When fluorine incorporated on the carbon sublattice next to vanadium incorporated on the silicon sublattice in 4H-silicon carbide (space group P6$_{3}$mc) (4H polytype, charge -1, spin 3/2, on the hexagonal site of Si and the quasi-cubic site of C, about Cs symmetry, nucleus: Si with 3 C at 1.86 to 1.93 Å, 2.77 Å from the atom with the most spin, mean of 2 alike) is calculated with HSE06 hybrid DFT (remark: the isotropic part lacks core polarization), the ²⁹Si isotropic hyperfine coupling constant is -39.7 MHz and the ²⁹Si anisotropic hyperfine parameter b (with A∥ = a + 2b) is -6.45 MHz.
We ran PBEsol on HSE06 geometries on the bismuth-zinc pair ($\mathrm{Bi_{Si}}$–$\mathrm{Zn_{Si}}$) in silicon (Si) (charge 0, spin 1/2, about Cs symmetry, nucleus: Si with 3 Si at 2.33 to 2.34 Å and 1 Zn at 2.44 Å, with the most spin) (remark: probably depends on the cell's size; the isotropic part lacks core polarization) and found that its ²⁹Si isotropic hyperfine coupling constant is -44.6 MHz and its ²⁹Si anisotropic hyperfine parameter b (with A∥ = a + 2b) is -19.2 MHz.